Relaxed structures from a DFT study of Ni on Ga's site at the Ga core of the 30° Shockley partial in GaP (F-43m)

They can include metastable forms and reference structures, such as a clean host or a free molecule. Learned potentials proposed many of the starting structures, and made any amorphous part.

The defect in the dipole's cell (Ga287NiP288, charge +2, net moment 1 μB), relaxed in r2SCAN:
576
Lattice="20.6184 -18.908 0.9328 19.5518 18.908 -0.8187 0 0 15.4207" pbc="T T T"
P 12.013 9.041 -0.334
Ga 27.622 9.826 -0.27
P 16.533 5.899 -0.165
Ga 25.432 6.688 -0.175
P 18.736 9.038 -0.155
P 25.408 9.039 -0.192
Ga 14.253 9.831 -0.231
P 14.272 12.207 -0.225
Ga 16.599 3.542 -0.094
Ga 23.278 3.537 -0.056
P 23.221 5.893 -0.123
Ga 18.762 6.678 -0.13
Ga 20.963 9.819 -0.147
P 20.965 12.179 -0.126
Ga 16.517 12.979 -0.147
Ga 23.186 12.961 -0.149
P 16.571 15.347 -0.084
P 23.208 15.32 -0.085
P 21.07 2.745 -0.037
Ga 18.819 16.139 -0.046
P 12.475 -0.441 0.146
P 18.979 -0.396 0.089
P 25.659 -0.403 0.12
Ga 14.632 0.398 0.066
Ga 21.195 0.389 0.087
P 16.89 -3.539 0.212
P 23.6 -3.545 0.233
Ga 19.108 -2.753 0.189
Ga 12.495 -2.807 0.279
Ga 25.829 -2.761 0.272
P 28.164 -6.682 0.408
Ga 10.316 -6.056 0.447
P 30.415 -3.474 0.422
Ga 30.4 -5.868 0.501
P 10.347 -3.743 0.454
P 8.071 -6.742 0.57
Ga 5.862 -2.792 0.681
Ga 32.684 -2.768 0.757
P 5.902 -0.415 0.815
Ga 3.754 0.424 0.912
P 32.931 -0.392 1.022
P 39.582 -0.397 1.019
Ga 37.367 0.411 1.045
P 4.058 2.771 1.142
Ga 6.329 3.538 1.215
P 6.383 5.9 1.32
Ga 33.199 3.64 1.367
P 33.204 5.974 1.445
Ga 30.942 0.631 1.47
Ga 8.638 6.652 1.507
P 9.213 -0.602 1.613
P 10.987 2.695 1.629
P 30.974 2.913 1.573
Ga 28.764 6.712 1.617
P 28.751 9.059 1.635
Ga 10.891 9.842 1.571
Ga 13.215 3.529 1.743
P 13.161 5.891 1.668
P 26.557 5.916 1.748
Ga 15.397 6.681 1.744
P 15.38 9.048 1.712
Ga 24.296 9.817 1.744
Ga 26.591 3.566 1.8
P 19.884 5.892 1.808
Ga 22.104 6.676 1.802
P 22.077 9.034 1.779
Ga 17.616 9.826 1.765
P 17.628 12.191 1.783
P 24.292 12.172 1.762
Ga 19.862 12.973 1.807
P 17.727 2.749 1.86
P 24.402 2.749 1.881
Ga 19.948 3.534 1.877
P 19.908 15.336 1.873
Ga 22.138 16.133 1.866
P 15.66 -0.398 2.047
P 22.334 -0.402 2.028
P 28.976 -0.39 2.047
Ga 11.305 0.372 1.998
Ga 17.872 0.395 2.016
Ga 24.538 0.395 2.022
P 17.996 -16.136 2.077
Ga 20.232 -15.34 2.061
P 20.293 -12.98 2.148
P 20.24 -3.54 2.126
Ga 15.782 -2.756 2.141
Ga 22.462 -2.76 2.14
Ga 15.875 -12.166 2.196
Ga 22.528 -12.196 2.168
P 15.87 -9.816 2.233
P 22.55 -9.833 2.203
Ga 18.093 -9.036 2.197
P 18.07 -6.679 2.189
P 24.781 -6.689 2.236
Ga 20.294 -5.899 2.181
P 13.576 -3.56 2.223
P 26.987 -3.537 2.238
Ga 24.787 -9.056 2.254
Ga 13.615 -5.918 2.26
Ga 27.018 -5.909 2.311
Ga 9.189 -2.89 2.304
Ga 29.229 -2.755 2.298
P 29.276 -9.874 2.404
Ga 11.419 -9.071 2.361
P 11.406 -6.724 2.393
P 31.526 -6.681 2.461
Ga 6.957 -5.963 2.51
Ga 33.775 -5.922 2.634
P 6.974 -3.611 2.556
Ga 7.21 0.389 2.623
P 33.82 -3.547 2.693
Ga 36.084 -2.775 2.786
P 2.709 -0.405 2.837
Ga 0.508 0.408 2.874
P 36.25 -0.401 2.967
Ga 34.08 0.462 2.992
P 7.499 2.707 3.13
P 34.242 2.807 3.277
Ga 32.106 6.729 3.403
Ga 9.78 3.44 3.482
Ga 29.849 3.643 3.541
P 9.773 5.83 3.466
P 29.881 5.972 3.541
P 12.012 9.038 3.524
Ga 12.012 6.656 3.571
Ga 14.253 9.824 3.629
Ga 27.635 9.828 3.579
P 14.272 12.198 3.641
P 14.353 2.742 3.714
P 27.699 2.782 3.745
P 16.526 5.894 3.69
P 23.229 5.895 3.732
Ga 18.758 6.677 3.724
Ga 25.441 6.691 3.681
P 18.736 9.038 3.697
P 25.416 9.044 3.662
Ga 20.964 9.823 3.706
P 20.974 12.186 3.725
Ga 16.516 12.973 3.712
Ga 23.2 12.973 3.703
P 21.079 2.747 3.817
Ga 16.588 3.533 3.764
Ga 23.287 3.539 3.801
P 16.566 15.34 3.779
P 23.251 15.337 3.764
Ga 18.809 16.133 3.811
P 19.016 -0.398 3.941
Ga 14.48 0.392 3.943
Ga 21.222 0.392 3.942
P 21.325 -16.136 3.982
Ga 16.922 -15.324 4.025
Ga 23.57 -15.341 4.006
Ga 19.12 -2.756 4.045
P 12.235 -0.418 4.043
P 25.669 -0.406 3.977
Ga 27.844 0.444 3.95
P 16.963 -12.967 4.111
P 23.637 -12.982 4.098
Ga 19.191 -12.183 4.085
P 19.202 -9.824 4.122
Ga 21.432 -9.043 4.127
P 21.416 -6.682 4.117
Ga 16.957 -5.901 4.119
Ga 23.648 -5.908 4.15
P 16.907 -3.544 4.065
P 23.601 -3.544 4.089
Ga 12.442 -2.771 4.138
Ga 25.832 -2.768 4.136
Ga 25.882 -12.207 4.17
P 25.912 -9.839 4.195
Ga 14.762 -9.045 4.174
P 14.74 -6.693 4.172
P 12.546 -9.842 4.256
Ga 28.155 -9.064 4.306
P 28.164 -6.683 4.265
Ga 10.261 -5.9 4.309
P 10.223 -3.51 4.322
P 30.42 -3.48 4.29
P 8.064 -6.726 4.423
Ga 30.404 -5.878 4.361
Ga 5.932 -2.791 4.528
Ga 32.694 -2.774 4.624
P 6.177 -0.424 4.622
Ga 3.929 0.397 4.729
P 32.943 -0.394 4.905
P 39.551 -0.403 4.887
Ga 37.356 0.416 4.929
P 4.086 2.759 4.985
Ga 6.346 3.528 5.054
P 6.392 5.895 5.163
Ga 33.213 3.647 5.251
P 33.21 5.98 5.318
Ga 30.976 0.636 5.44
Ga 8.642 6.653 5.355
Ga 10.892 9.845 5.427
P 10.945 2.671 5.509
P 30.989 2.919 5.471
P 13.15 5.874 5.528
Ga 28.764 6.717 5.497
P 28.751 9.062 5.492
Ga 13.195 3.505 5.608
P 26.558 5.914 5.607
Ga 15.39 6.669 5.601
P 15.378 9.036 5.568
P 22.075 9.033 5.632
Ga 17.616 9.819 5.619
Ga 24.294 9.814 5.597
P 17.632 12.183 5.636
P 24.286 12.168 5.62
P 24.404 2.747 5.74
P 17.731 2.75 5.71
Ga 19.951 3.535 5.728
Ga 26.593 3.564 5.681
P 19.884 5.893 5.66
Ga 22.105 6.676 5.655
Ga 19.865 12.971 5.658
P 19.917 15.334 5.719
Ga 22.147 16.137 5.706
P 15.679 -0.402 5.844
Ga 17.884 0.395 5.838
P 17.994 -16.131 5.94
Ga 20.229 -15.334 5.919
P 22.343 -0.401 5.891
P 28.994 -0.388 5.926
Ga 24.553 0.393 5.896
P 20.291 -12.975 6.005
Ga 22.525 -12.188 6.025
P 18.071 -6.677 6.05
Ga 20.295 -5.897 6.04
P 13.579 -3.564 6.045
P 20.242 -3.538 5.986
Ga 15.784 -2.759 5.981
Ga 22.465 -2.759 6
Ga 11.179 0.363 6.047
Ga 15.881 -12.162 6.059
P 15.872 -9.813 6.096
P 22.55 -9.827 6.059
Ga 24.787 -9.052 6.112
Ga 18.096 -9.033 6.056
P 24.783 -6.686 6.093
Ga 13.619 -5.92 6.1
P 26.991 -3.536 6.099
Ga 11.421 -9.073 6.185
P 11.409 -6.728 6.184
Ga 27.021 -5.908 6.171
Ga 29.235 -2.759 6.171
P 29.278 -9.873 6.257
P 31.527 -6.677 6.322
Ga 6.951 -5.974 6.373
P 6.949 -3.627 6.447
Ga 9.158 -2.887 6.371
Ga 33.775 -5.916 6.496
P 33.819 -3.54 6.565
Ga 36.083 -2.771 6.648
P 2.753 -0.4 6.626
Ga 0.552 0.41 6.681
Ga 7.08 0.407 6.675
P 36.237 -0.397 6.843
Ga 34.054 0.466 6.926
P 7.461 2.735 7.006
P 9.155 -0.596 7.057
P 34.244 2.811 7.157
P 9.765 5.843 7.324
Ga 32.099 6.75 7.274
Ga 9.756 3.46 7.35
P 29.885 5.96 7.413
Ga 12.008 6.66 7.427
P 12.013 9.04 7.379
Ga 27.623 9.822 7.433
Ga 29.875 3.617 7.465
P 16.532 5.899 7.545
Ga 25.434 6.686 7.539
P 25.409 9.037 7.516
Ga 14.255 9.823 7.483
P 14.278 12.195 7.495
P 14.375 2.742 7.567
P 27.709 2.782 7.613
Ga 16.599 3.542 7.616
P 23.223 5.891 7.586
Ga 18.762 6.679 7.579
P 18.736 9.038 7.553
Ga 20.963 9.82 7.562
P 20.964 12.179 7.582
Ga 16.523 12.97 7.564
Ga 23.186 12.962 7.559
P 16.584 15.334 7.627
P 23.207 15.321 7.622
P 21.072 2.745 7.672
Ga 23.282 3.535 7.659
Ga 18.83 16.135 7.662
P 21.339 -16.135 7.828
Ga 23.582 -15.342 7.849
P 18.986 -0.394 7.798
P 25.698 -0.398 7.842
Ga 14.63 0.397 7.776
Ga 21.205 0.389 7.799
Ga 16.923 -15.323 7.892
P 23.643 -12.982 7.945
Ga 19.194 -12.182 7.944
P 16.892 -3.537 7.922
P 23.605 -3.541 7.945
Ga 19.11 -2.751 7.9
P 12.474 -0.442 7.856
Ga 27.889 0.447 7.855
P 16.967 -12.967 7.972
Ga 25.889 -12.213 8.019
P 19.206 -9.823 7.978
P 25.915 -9.842 8.049
Ga 14.754 -9.035 8.033
Ga 21.435 -9.042 7.985
P 14.728 -6.681 8.03
P 21.42 -6.681 7.973
Ga 16.948 -5.895 7.975
Ga 23.651 -5.904 8.007
Ga 12.495 -2.807 7.989
Ga 25.835 -2.76 7.998
P 12.53 -9.81 8.116
P 28.166 -6.68 8.123
Ga 28.158 -9.063 8.162
Ga 10.316 -6.057 8.155
Ga 30.405 -5.862 8.221
P 10.346 -3.743 8.162
P 30.427 -3.465 8.16
P 8.072 -6.744 8.275
Ga 5.861 -2.792 8.388
Ga 32.706 -2.724 8.497
P 5.901 -0.414 8.522
Ga 3.753 0.425 8.617
P 39.632 -0.403 8.721
P 32.909 -0.362 8.821
Ga 37.437 0.41 8.756
P 4.057 2.772 8.85
Ga 6.329 3.539 8.924
P 6.383 5.901 9.03
Ga 33.196 3.643 9.136
P 33.213 5.98 9.174
Ga 8.638 6.654 9.218
P 9.21 -0.602 9.322
P 10.986 2.695 9.339
Ga 28.754 6.736 9.348
P 28.745 9.078 9.347
Ga 10.891 9.848 9.283
P 30.995 2.897 9.381
P 13.161 5.89 9.378
P 15.382 9.043 9.425
Ga 13.214 3.528 9.453
Ga 26.593 3.563 9.546
P 19.883 5.893 9.516
P 26.555 5.916 9.46
Ga 15.398 6.679 9.456
Ga 22.104 6.677 9.512
P 22.076 9.034 9.487
Ga 17.618 9.823 9.477
Ga 24.295 9.819 9.452
P 17.632 12.186 9.496
P 24.291 12.174 9.47
Ga 19.864 12.971 9.518
P 17.727 2.75 9.568
P 24.402 2.749 9.593
Ga 19.948 3.535 9.586
P 19.912 15.334 9.586
Ga 22.141 16.132 9.577
P 22.347 -0.399 9.738
Ga 11.304 0.372 9.708
Ga 17.872 0.396 9.723
Ga 24.558 0.395 9.749
P 18.016 -16.134 9.792
Ga 20.243 -15.336 9.771
P 20.242 -3.537 9.836
P 15.66 -0.397 9.756
P 29.005 -0.366 9.823
P 20.299 -12.977 9.86
Ga 15.88 -12.16 9.916
Ga 22.533 -12.193 9.879
P 15.874 -9.811 9.946
P 22.553 -9.83 9.914
Ga 18.097 -9.032 9.909
P 18.073 -6.676 9.9
P 24.783 -6.686 9.948
Ga 20.297 -5.895 9.892
P 13.576 -3.557 9.933
Ga 15.783 -2.754 9.851
Ga 22.465 -2.757 9.853
Ga 24.789 -9.052 9.965
Ga 13.615 -5.915 9.971
Ga 27.018 -5.901 10.026
P 26.99 -3.531 9.956
Ga 9.188 -2.889 10.013
Ga 29.226 -2.728 10.034
Ga 31.105 0.639 10.005
P 29.277 -9.872 10.116
Ga 11.418 -9.063 10.076
P 11.405 -6.718 10.104
P 31.528 -6.675 10.178
Ga 6.956 -5.962 10.216
Ga 33.779 -5.918 10.346
P 6.972 -3.61 10.264
Ga 7.207 0.389 10.333
P 33.834 -3.549 10.408
Ga 36.105 -2.784 10.496
P 2.724 -0.407 10.549
Ga 0.528 0.408 10.589
P 36.373 -0.425 10.669
Ga 34.22 0.397 10.696
P 7.497 2.707 10.841
P 34.28 2.771 10.996
Ga 32.098 6.74 11.124
Ga 9.779 3.439 11.192
P 9.773 5.83 11.177
P 12.013 9.037 11.233
Ga 29.875 3.691 11.309
P 29.868 6.013 11.265
Ga 12.012 6.656 11.281
Ga 14.254 9.824 11.341
Ga 27.629 9.842 11.29
P 14.353 2.742 11.424
P 16.527 5.893 11.401
P 23.226 5.897 11.441
Ga 18.758 6.676 11.435
Ga 25.437 6.695 11.392
P 18.737 9.038 11.409
P 25.413 9.049 11.372
Ga 20.965 9.823 11.417
P 14.275 12.195 11.35
P 20.975 12.185 11.437
Ga 16.519 12.968 11.425
Ga 23.201 12.973 11.414
P 21.076 2.747 11.526
P 27.714 2.786 11.461
Ga 16.589 3.532 11.475
Ga 23.283 3.54 11.511
P 16.573 15.332 11.495
P 23.251 15.337 11.477
Ga 18.814 16.13 11.526
P 19.014 -0.398 11.648
Ga 21.219 0.392 11.647
P 21.333 -16.135 11.694
Ga 16.928 -15.323 11.74
Ga 23.574 -15.34 11.717
P 25.681 -0.389 11.706
Ga 14.48 0.393 11.652
Ga 27.884 0.433 11.744
P 16.973 -12.967 11.824
P 23.641 -12.98 11.809
Ga 19.196 -12.181 11.797
P 19.205 -9.822 11.833
Ga 21.434 -9.041 11.839
P 21.418 -6.68 11.828
Ga 16.958 -5.899 11.829
P 16.907 -3.543 11.775
P 23.602 -3.54 11.8
Ga 12.442 -2.769 11.848
Ga 19.12 -2.755 11.754
P 12.235 -0.416 11.752
Ga 25.884 -12.204 11.881
P 25.914 -9.837 11.906
Ga 14.763 -9.04 11.886
P 14.741 -6.689 11.883
Ga 23.649 -5.902 11.861
Ga 25.831 -2.748 11.852
P 12.548 -9.832 11.969
Ga 28.156 -9.058 12.017
P 28.166 -6.677 11.976
Ga 10.26 -5.895 12.02
P 10.222 -3.506 12.033
P 30.422 -3.464 12.008
P 8.061 -6.716 12.133
Ga 30.401 -5.854 12.073
Ga 5.933 -2.792 12.239
Ga 32.688 -2.693 12.296
P 6.177 -0.424 12.336
Ga 3.929 0.397 12.446
P 32.876 -0.305 12.472
P 39.583 -0.408 12.607
Ga 37.397 0.411 12.646
Ni 30.891 0.553 12.565
P 4.086 2.759 12.698
Ga 6.346 3.527 12.765
Ga 33.136 3.597 12.93
P 6.393 5.895 12.874
P 33.199 5.947 13.018
P 30.977 2.72 13.104
Ga 8.643 6.654 13.065
Ga 10.892 9.848 13.135
P 10.945 2.671 13.22
P 13.15 5.874 13.238
Ga 28.75 6.748 13.205
P 28.743 9.086 13.206
Ga 13.195 3.505 13.318
P 26.552 5.921 13.315
Ga 15.391 6.669 13.312
P 15.379 9.037 13.28
P 22.075 9.033 13.343
Ga 17.616 9.819 13.332
Ga 24.294 9.815 13.309
P 24.286 12.168 13.332
P 17.73 2.75 13.421
P 24.397 2.75 13.448
Ga 19.949 3.535 13.439
Ga 26.589 3.567 13.372
P 19.884 5.893 13.371
Ga 22.104 6.676 13.365
P 17.633 12.183 13.351
Ga 19.866 12.97 13.372
P 19.916 15.334 13.436
Ga 22.146 16.136 13.421
Ga 17.883 0.395 13.547
Ga 20.235 -15.333 13.632
P 15.678 -0.402 13.554
P 22.324 -0.402 13.6
Ga 24.527 0.394 13.595
P 18.009 -16.133 13.65
P 20.296 -12.974 13.716
Ga 22.528 -12.186 13.735
Ga 20.293 -5.9 13.75
P 20.238 -3.541 13.696
Ga 15.784 -2.759 13.691
Ga 22.46 -2.76 13.708
P 29.141 -0.292 13.672
Ga 15.866 -12.177 13.764
P 15.868 -9.823 13.804
P 22.552 -9.825 13.769
Ga 18.091 -9.039 13.766
Ga 24.789 -9.048 13.821
P 18.068 -6.681 13.76
P 24.787 -6.681 13.803
Ga 13.619 -5.918 13.81
P 13.579 -3.562 13.755
P 27.002 -3.519 13.804
Ga 11.179 0.364 13.758
Ga 11.418 -9.066 13.895
P 11.408 -6.722 13.895
Ga 27.024 -5.891 13.877
Ga 29.229 -2.659 13.861
P 29.279 -9.872 13.966
P 31.526 -6.675 14.026
Ga 6.95 -5.972 14.087
Ga 9.158 -2.887 14.083
Ga 33.769 -5.899 14.19
P 6.949 -3.626 14.16
P 33.81 -3.517 14.24
Ga 36.076 -2.76 14.349
P 2.75 -0.4 14.348
Ga 0.547 0.407 14.41
Ga 7.08 0.406 14.388
P 36.206 -0.388 14.52
Ga 33.997 0.459 14.486
P 7.461 2.735 14.718
P 9.156 -0.596 14.77
P 34.232 2.795 14.83
Ga 29.886 3.596 15.005
P 9.765 5.843 15.034
Ga 32.09 6.742 14.958
Ga 9.757 3.46 15.061
P 29.881 5.948 15.09
Ga 12.009 6.661 15.136
P 14.376 2.742 15.278
P 27.709 2.785 15.303
P 21.339 -16.137 15.544
Ga 27.837 0.434 15.457
Ga 16.908 -15.332 15.587
Ga 23.581 -15.343 15.563
P 16.962 -12.974 15.676
P 23.643 -12.983 15.657
Ga 19.189 -12.186 15.651
Ga 25.889 -12.214 15.729
P 19.203 -9.827 15.688
Ga 14.751 -9.039 15.738
Ga 21.432 -9.045 15.694
P 14.726 -6.684 15.739
P 21.417 -6.685 15.683
Ga 16.946 -5.897 15.685
Ga 23.648 -5.907 15.714
P 12.528 -9.816 15.82
P 25.914 -9.844 15.758
Ga 28.156 -9.064 15.87
